Simulation summary

crystal & space group & system & theory & remark & result \\
\hline
attack of aqueous OH⁻ on SiGe beneath its native oxide (modeled by the Si(OSiH₃)₃-GeH₃ cluster) with rupture of the Si–Ge bond & - & 3 further explicit waters, etchant at 1 mol/L, associative path & r2SCAN-D4/SMD//B3LYP-D4 & this method missed its lab check; the change with temperature is unreliable; ωB97M-V's barriers for Ge and SiGe are far above those from measured etch rates & lg(k/s⁻¹) per bond from Eyring theory at 80 °C and c(etchant) = 1 mol/L 4.9 \\
non-crystalline Si₃N₄ with 4.3 surface NH₂ and 4.3 surface NH per square nanometer & - & reaction NH2* + aniline → NHPh* + NH3, 1.16 nm² cell, gas at 10 Pa & transition-state theory on ωB97M-V//r2SCAN+rVV10 & not checked against measurements; its edge-sharing tetrahedra may be unusually reactive; one patch of a glass that a learned potential made; the slab has a lower form; with estimated vibrations & Ea,des of the gaseous product at 250 °C (Arrhenius) 0.47 eV; lg(k_des/s⁻¹) for gaseous product desorption, T = 250 °C 11.8 \\
Pbcn ZrO₂ (010) slab in vacuum (5 cation layers) & - & indexed on a 5.0 × 5.6 × 5.2 Å cell, bare & HSE06 on r2SCAN+rVV10 geometries & not checked against measurements; the Pbcn crystal isn't quite a minimum; it may have no barrier to the lower form; only metastable; the k-mesh can miss a band edge & bulk-based electron affinity of the surface with the higher vacuum level -0.39 eV; electron affinity from the bulk CBM at the surface with the lower vacuum level -0.42 eV \\
rock-salt MgO supercell with 5 of its 16 Mg atoms replaced by Be & - & lowest arrangement found, stress-free, space group P1, pseudocubic axes a ≤ b ≤ c, single domain at 0 K and fixed strain & LDA & not checked against measurements; the rock-salt cell is probably only metastable; r2SCAN+rVV10 misses the rise in permittivity seen in real (Be,Mg)O films & secant permittivity along c between ±1 MV/cm 10.0; change in c-axis polarization from 0 to 1 MV/cm 0.80 μC/cm²; energy-storage density W at E = 1 MV/cm (E ∥ c) 0.40 J/cm³ \\
reaction Ni(iPr-dad)* + O* → Ni(CH3CH(CH3)NCHCHNC(CH3)CH3)* + OH* on Ni(111) & - & iPr-dad: 1,4-diisopropyl-1,4-diazabutadiene & optB88-vdW//rev-vdW-DF2 & this method puts whole depositions too far uphill & reaction energy relative to isolated adsorbed species, without coadsorbate interactions 0.25 eV \\
N on O's site in amorphous In-Ga-Zn oxide (In:Ga:Zn = 2:3:1) & - & at an O site originally bonded to Ga at 1.95 Å, Ga at 2.12 Å, In at 2.13 Å, In at 2.30 Å & r2SCAN & a learned potential made the glass; not checked against measurements, and a related check on crystals missed; one site in one model & ΔE for filling V_O with ½N₂ (q = 0 → -1, EF = E_CBM, negative if favorable) -0.17 eV; ΔE for filling V_O with ½N₂ (q = +2 → -1, EF = E_CBM, negative if favorable) 0.01 eV \\
polar orthorhombic (Pca21) ZrO2 with Sc on 3.12% of the cation sites and Nb on 3.12% of the cation sites & - & stress-free, one quasi-random Zr30ScNbO64 cell, uniform polarization reversal with the polar and spacer layers swapping roles & HSE06 on r2SCAN+rVV10 geometries & another path to the same state is lower & calculated E_gap (at the transition state) 5.19 eV \\
InGaZnO₄ (amorphous, low density, 5.24 g/cm³) & - & O atom (neighbours Zn at 1.90 Å (which has 4 O), In at 2.04 Å (4 O), In at 2.15 Å (5 O); 2.36 Å from the defect) at an O vacancy holding one H (charge 0; as H on metal; the missing O was bonded to 2 In and 1 Zn; nearest metals In at 1.8 Å, In at 1.9 Å, Zn at 2.2 Å, Zn at 2.5 Å and In at 3.5 Å) & LAK on r2SCAN geometries & not checked against measurements; a learned potential made the glass; this form is never the stable one in HSE06 & ¹⁷O isotropic hyperfine coupling constant -43.5 MHz; smallest-magnitude ¹⁷O A-tensor principal component -28.4 MHz; principal ¹⁷O hyperfine coupling constant of intermediate magnitude -28.6 MHz; largest-magnitude principal value of the ¹⁷O hyperfine tensor -73.5 MHz \\
non-crystalline In–Ga–Zn oxide with [In]:[Ga]:[Zn] = 1:4:1 & - & O atom (bonded to 1 In and 2 Ga; 2.68 Å from the defect) at interstitial H (charge +1; as a hydroxyl; nearest metals In at 2.4 Å, Ga at 2.5 Å, Ga at 2.6 Å, Ga at 2.8 Å and Ga at 3.0 Å) & LAK on r2SCAN geometries & such values missed their lab check; a learned potential made the glass & NQCC C_Q for ¹⁷O 5.34 MHz \\
single Ru adatom on Ta(110) with Ag in a quarter of its top layer & - & - & transition-state theory on r2SCAN+rVV10 & not checked against measurements; the added element's arrangement is assumed; the prefactor is assumed, and may be tenfold off & per-path rate constant for adatom exchange with a surface atom at 25 °C 8.3e-15 s⁻¹; per-path rate constant for adatom exchange with a surface atom at 100 °C 1.8e-09 s⁻¹; per-path rate constant for adatom exchange with a surface atom at 250 °C 0.0021 s⁻¹; per-path rate constant for adatom exchange with a surface atom at 400 °C 4.9 s⁻¹ \\
K impurity at the Σ9 (221)[1-10] symmetric tilt grain boundary in face-centered cubic Au & - & one solute atom per 0.77 nm² & r2SCAN & only its sign was checked against measurements & ΔW_sep per solute atom (Rice-Wang), as-cleaved solute site, negative for embrittlement -1.18 eV; ΔW_sep per unit area, no solute redistribution after cleavage -0.25 J/m² \\
O vacancy near the amorphous HfO₂/amorphous Al₂O₃ interface & - & 1.9 Å into the amorphous Al2O3 from interface 1, total charge 0, reaction: the O vacancy + H2 → 2 H on its cations & HISS + transition-state theory with a kT/h prefactor & one path at one site in one model; not checked against measurements & lg(kf/s⁻¹), ZPE-corrected, at 125 °C 1.1; lg(kf/s⁻¹), ZPE-corrected, at 400 °C 6.1; log10(k_reverse [s⁻¹]) at 125 °C, incl. ZPE -14.5; log10(k_reverse [s⁻¹]) at 400 °C, incl. ZPE -3.0 \\
β-Ga2O3 & C2/m & Sb on Ga's site, on the 4i site with 6 O neighbours at a mean 2.00 Å, with the pure elements as reservoirs & r2SCAN with HSE06 band edges & not checked against measurements & formation energy with the Fermi level at midgap 1.14 eV; favoured charge state with the Fermi energy at the middle of the band gap 2 e \\
H atom transfer from adsorbed CH₃C(CH₂)NCCH₃ to the Al-terminated θ-CuAl₂(001) surface, leaving CH₃CNC(CH₂)CH₂* & - & - & rev-vdW-DF2 & this method missed its lab check & activation energy (Ea) relative to the adsorbed reactant state 1.22 eV \\
Sn–N bond scission in Sn(OH)₃-NHSn(OH)₃ (oxidized Sn nitride surface cluster) by aqueous HF in the presence of H₃O⁺ & - & 3 further explicit waters, etchant at 1 mol/L, its parts already together, a path on which the metal first binds the new group & ωB97M-V/C-PCM//B3LYP-D4 & this method missed its lab check; the change with temperature is unreliable; the metal has fewer neighbors than in many solids, so may react far more easily than its film; the metal may hold too few waters; ωB97M-V's barriers on metals are below measured ones; forms with a further bridge, which can be much lower, were left out & log10 of the pseudo-first-order Eyring rate constant per bond in s⁻¹ at 80 °C and 1 mol/L preassociated etchant 0.0 \\
amorphous In-Ga-Zn oxide (In:Ga:Zn = 1:1:2) & - & O atom (bonded to 1 In, 1 Ga and 1 Zn; 2.86 Å from the defect) at interstitial H (charge +1; as a hydroxyl; nearest metals Zn at 2.3 Å, Zn at 2.5 Å, Ga at 2.5 Å, In at 2.9 Å and Ga at 3.0 Å) & r2SCAN & not checked against measurements; a learned potential made the glass; without the cell's charged background, about 0.2 eV higher per unit of positive charge; with the core hole its sign may differ & initial-state ΔBE(O 1s) vs. the O mean in the defect-free film -0.30 eV; defect-induced initial-state shift in the O 1s binding energy of the same atom -0.11 eV \\